First-principles data

Q: What does HSE06 on r²SCAN geometries give for an In atom (with a share of the trapped electrons; neighbours O at 2.14, 2.18 and 2.24 Å; nearest metal Zn at 2.94 Å; 2.59 Å from the defect) at interstitial H (charge -1; as a hydroxyl; nearest metals Zn at 2.4 Å, In at 2.6 Å, In at 2.6 Å, Zn at 2.8 Å and In at 3.2 Å) in InGaZnO4 with an amorphous structure (remark: such values missed their lab check, which had only other elements; a learned potential made the glass; it may ionize in a larger cell; metals trap two of the electrons, and in HSE06 such forms are almost never as stable as charge +1; includes a lasting rearrangement of the glass)?
A: The ¹¹⁵In NQCC (C_Q) is 201 MHz and the EFG asymmetry parameter η is 0.66.

Q: What does r²SCAN+rVV10//rev-vdW-DF2 give for the CHCHC* fragmentation step giving CHC* + CH* on an Ru(10-11) slab (remark: not checked against measurements)?
A: The reaction energy for separately adsorbed reactants and products is -0.75 eV.

Q: What does PBEsol ΔSCF on r²SCAN geometries give for an N atom (bonded to 6 Ti at 2.10 to 2.12 Å; 4.3 Å into the electrode from the electrode's outer plane) in a stack of amorphous HfO2 capacitor with TiN(001) electrodes and 5.2 excess O atoms per nm² (remark: atoms' shifts narrowly missed their lab check; one small model of the interface; the stack has a lower, rebuilt form)?
A: The N 1s core-level binding energy referenced to E_F and calibrated against one experimental peak is 397.49 eV, the N 1s core-level shift (CLS) with respect to the mean line inside the electrode is -0.01 eV, the N 1s XPS shift (initial-state part, referenced to the average peak position inside the electrode) is -0.01 eV and the final-state contribution to the N 1s core-level shift relative to the mean line inside the electrode is 0.00 eV.

Q: What does ωB97M-V//ωB97X-D3(BJ) give for gaseous ZrMe2⁻ (doublet, anion of: dimethylzirconium)?
A: The E_elec(S = 3/2) − E_elec(S = 1/2) is 0.48 eV.

Task: estimate the hybrid DFT (HSE06) result for the point defect In_C in 4H-SiC (P63mc) (at the 2b Wyckoff position with 4 Si nearest neighbours, average distance 1.88 Å) (remark: not checked against measurements).
Answer: lowest stable net charge -1 e

Task: estimate the DFT (r2SCAN) result for polar orthorhombic (Pca21) Hf0.5Zr0.5O2 with Lu on 6.25% of the cation sites and compensating vacancies on 1.56% of the O sites (σ = 0, Hf15Zr15Lu2O63 SQS (one configuration), monodomain, direction 1 = longest axis, direction 3 = +P defined from the fluorite structure) (remark: not checked against measurements).
Answer: second-order elastic constant C11 359 GPa, second-order elastic constant C22 388 GPa, second-order elastic constant C33 388 GPa, second-order elastic constant C23 129 GPa, second-order elastic constant C13 109 GPa and second-order elastic constant C12 142 GPa

Task: estimate the PBE0-D3(BJ) result for the gas-phase reaction Al(CH2CHCH2)Cl2 → AlHCl2 + CH2CCH2 (remark: the same calculation in ωB97M-V missed its lab check on main-group barriers; a bond opens before this saddle, over an unknown barrier).
Answer: activation enthalpy at 298 K (one step) 185.4 kJ/mol and Eyring activation entropy at 298 K and 1 bar (single step) -12 J/(mol K)

Q: What does r²SCAN+rVV10 give for a C atom (bonded to 3 H and Si; one of 3 alike) of intact adsorbed SiMe3(NMe2) on bare TiN(100) (coverage 0.86 per nm²)?
A: The minimum C–H bond length is 1.09 Å, the d_max(C–H) is 1.10 Å, the length of the C–Si bond is 1.87 Å and the vertical position with respect to the top non-H surface atom prior to adsorption is 2.9 Å.

Q: What does HSE06-D3(BJ)//r²SCAN+rVV10 give for the reaction 2 P (top layer) → P2(g) + a dimer vacancy (desorption of a group V dimer) at the two atoms of one dimer (bare P and bare P) on clean Si(001)-(2×1) under −3.0% biaxial strain (2.22 nm² supercell) (remark: not checked against measurements)?
A: The ΔE_rxn (separated products) is 5.05 eV.

Q: What does LAK with a full core hole on r²SCAN geometries give for an O atom (neighbours In at 2.05 Å (which has 5 O), In at 2.05 Å (5 O), In at 2.08 Å (6 O)) in amorphous In-Zn-O with In:Zn = 1:1 (pristine, quenched model 2, 1 eV broadening, energies calibrated against the measured ZnO peak) (remark: not checked against measurements; a learned potential made the glass)?
A: The absolute height of the 1st of 3 peaks in the oxygen K-edge absorption spectrum is 0.87 Mb, the maximum cross-section σ_max of O K-edge absorption peak 2 of 3 is 0.78 Mb and the photoabsorption cross-section σ at the 3rd of 3 O K-edge peaks is 0.40 Mb.

Q: What does DFT (r2SCAN) give for H interstitial in amorphous In-Ga-Zn-O (In:Ga:Zn = 2:1:1) (H attached to In at a distance of 1.77 Å, q = -1, no O closer to H than the one at 2.78 Å) (remark: a learned potential made the glass; this method's wavenumbers just missed their lab check)?
A: The highest-frequency H vibrational mode (harmonic) is 1587 1/cm and the H Bader charge is -0.41 e.

Q: What does hybrid DFT (HSE06) give for the point defect K_Hf in baddeleyite-type HfO2?
A: The nearest-neighbor K-O distance (charge state -3) is 2.30 Å and the magnitude of the K displacement from its lattice site for defect charge -3 is 0.11 Å.

Q: What does DFT (r2SCAN) give for the Ag solute–vacancy exchange jump into a neighboring Ir site of cubic Ir (Fm-3m) (2.72 Å hop along (0, 0.5, 0.5) in fractional coordinates) (remark: not checked against measurements)?
A: The migration barrier is 1.03 eV.

Task: estimate the HSE06 (relaxed in HSE06) result for interstitial oxygen in amorphous Ga2O3 (site optimized at q = 0 to a peroxide unit, with Ga neighbors 1.89 and 2.02 Å from one O and 1.88 and 2.05 Å from the other) (remark: a learned potential made the glass; not checked against measurements, and a related check on crystals missed; one site in one model).
Answer: correlation energy U including structural relaxation -1.13 eV

Task: estimate the DFT (r2SCAN) result for 3C-SiC (F-43m) with Sn on 1.56% of the C sites (7.6×10²⁰ cm⁻³) (periodic array of neutral dopants, at the undoped r2SCAN lattice, no spin-orbit coupling) (remark: not checked against measurements).
Answer: CB velocity ratio (doped/undoped, corrected for zone folding, at the E_F expected for 1 e⁻ per dopant) 1, unfolded conduction-band spectral weight at the Fermi level expected for one electron per dopant 92 %, Sn-derived fraction of the conduction band (CB) at the nominal Fermi level for one electron per impurity 2.6 % and CB weight on replaced host atom (undoped, at E_F for n = N_dopant) 0.4 %

Q: What does r²SCAN on r²SCAN+rVV10 geometries give for Er in place of Li at the 180° domain wall on (11-20) in R3c LiNbO3 (the Y wall, charge +2, defect at (0.25, 0.25, 0.25) of the non-polar parent's rhombohedral cell, one defect per 82 Å² of wall) (remark: not checked against measurements)?
A: The DW migration barrier, defect-free, same wall area is 0.214 eV.

Q: What does scalar-relativistic r²SCAN give for an isolated S⁰–K⁰ atom pair (lowest-energy electronic solution found, vs. two non-interacting atoms) (remark: not checked against measurements)?
A: The potential energy of interaction with the atoms 0.45 Å apart is 969.8 eV, the potential energy of interaction with the atoms 0.5 Å apart is 729.2 eV, the potential energy of interaction with the atoms 0.6 Å apart is 445.0 eV, the potential energy of interaction with the atoms 0.7 Å apart is 293.3 eV, the potential energy of interaction with the atoms 0.8 Å apart is 198.3 eV and the potential energy of interaction with the atoms 0.9 Å apart is 129.7 eV.

Q: What does PBEsol on r²SCAN geometries give for an extra Ti atom in amorphous TaC (relaxed from the largest voids, mean over sites) (remark: not checked against measurements; a learned potential made the glass; the glass settled further at some sites)?
A: The solution energy referenced to bulk Ti is -2.57 eV.

Q: What does r²SCAN molecular dynamics give for one impact of a neutral 25 eV Ar atom on clean Cu(111) (incidence: normal, aim offset: 0.1 Å from the highest Cu, impact parameters: 0.10 Å (Cu, top) and 1.36 Å (Cu, 2.1 Å below top), slab: 0 K) (remark: not checked against measurements; one trajectory, not a mean)?
A: The kinetic energy of the reflected argon atom is 3.28 eV, the fraction of incident energy retained by the reflected Ar is 13.1 %, the exit angle of the scattered Ar from the surface normal is 14 degrees and the Ar scattering angle on reflection (0 = undeflected) is 166 degrees.

Q: What does CCSD(T)//ωB97X-D3(BJ) give for the gas-phase ion-pair formation e⁻ + Sn(NMe2) → Sn⁺ + NMe2⁻ + e⁻ (remark: not checked against measurements)?
A: The thermochemical threshold at 0 K is 9.20 eV.

Q: What does PBE0-D3(BJ) give for the gas-phase reaction RhCp(C4H6) → RhCp + butadiene (C4H6: butadiene)?
A: The shortest Rh-C distance to the leaving ligand in the reactant is 2.091 Å, the longest Rh-C contact to the leaving ligand before dissociation, in the reactant is 2.121 Å, the total bond order to the leaving ligand (Wiberg-Mayer analysis) is 1.88, the q_Bader(leaving ligand) in the reactant is -0.25 e and the D_e to unrelaxed fragments is 517 kJ/mol.

Task: estimate the RPBE + defect scattering theory result for the point defect S_i in cubic AlNi (Pm-3m) (remark: not checked against measurements).
Answer: dρ_0/dc (c → 0) 13.5 μΩ cm per at.%

Task: estimate the ωB97X-D3(BJ) result for an intermediate of the gas-phase ligand exchange MoF6 + AlI3 → MoF5I + AlFI2 (singlet, with both the old and the new bonds).
Answer: separation of the aluminum and fluorine atoms between which the reaction forms a bond 1.76 Å and Al-F Mayer bond order (bond formed by the reaction) 0.68

Q: What does DFT (r2SCAN) give for an extra Mg atom in amorphous SiOₓ with x = 1.5 (charge 0, mean over cells' lowest sites) (remark: this method missed its lab check; the glass is a bond-switching model)?
A: The minimum interatomic distance to Mg is 1.90 Å.

Q: What does r²SCAN-D4//ωB97X-D3(BJ) give for the gas-phase dissociative ionization e⁻ + CuCp(NCMe) → Cu(NCMe) + Cp⁺ + 2 e⁻ (NCMe: acetonitrile) (remark: not checked against measurements)?
A: The thermochemical threshold at 0 K is 11.66 eV.

Task: estimate the r²SCAN+rVV10 result for the reaction Ga(C2H5)3(g) → Ga(C2H5)2* + C2H5* (dissociative adsorption; Ga(C2H5)2 goes to the N atom and C2H5 to the Al atom) at two bonded surface atoms (bare Al and bare N) on clean AlN(10-10) (1.23 nm² cell) (remark: this method missed its lab check on barriers; no saddle was found; the barrier from the intact adsorbed state is unknown).
Answer: ΔE‡ (from the start of the path) 0.00 eV

Task: estimate the r²SCAN+rVV10 result for a coherent epitaxial Zn film on Al(110) (θ = 2 ML).
Answer: surface work function 4.34 eV, shortest adlayer–Al(substrate) interatomic distance, first adlayer 2.90 Å and abs(μ_spin) per atom (Hirshfeld, top layer) 0.00 Bohr magnetons

Q: What does hybrid DFT (HSE06) give for interstitial H near the interface of pseudomorphic Si0.75Ge0.25 on Si(001) (4.1 Å from interface 1 toward the Si0.75Ge0.25 bulk, bonded to 1 Ge and 1 Si when q = +1, to 1 Si when q = -1) (remark: one site in one model; this method missed its lab check)?
A: The isotropic HFCC (29Si) of the atom with the largest spin population, charge state 0 is -117.1 MHz.

Task: estimate the RPBE result for a lone Cu adatom on the Bi-alloyed Co(0001) surface, with Bi in 25% of top-layer sites (remark: the same calculation in r2SCAN+rVV10 missed its lab check on metal adatoms; the adatom is metastable, as it's lower once it enters or rearranges the surface; the added element's arrangement is assumed).
Answer: E_ads (vs. isolated atom, negative = bound) -2.191 eV

Q: What does DFT (r2SCAN) give for the γ-line for a rigid shift of 1/2[1-10] on the (111) plane of tetragonal AlTi (P4/mmm) (normal strain of +3% across the plane (positive = tensile), σ_⊥ held at the resulting value and its work included) (remark: not checked against measurements)?
A: The maximum restoring stress, relaxation along the plane normal only is 9.75 GPa.

Q: What does ωB97X-D3(BJ) give for gaseous ZnCl2(NCMe)⁺ (doublet, cation of: (acetonitrile)dichlorozinc)?
A: The ZPE correction is 1.346 eV.

Task: estimate the rev-vdW-DF2 result for Mo/N-terminated β-Mo2N(001) with adsorbed MoN(PF3).
Answer: shortest Mo-Mo bond length at the adsorbate/surface interface 2.42 Å, shortest Mo–N bond length between adsorbate and surface 2.56 Å, shortest F–Mo bond length between adsorbate and surface 2.48 Å, shortest N–Mo bond length between adsorbate and surface 2.09 Å, length of the Mo–P bond in the adsorbed state 2.40 Å and longest F-P bond length in the adsorbate 1.65 Å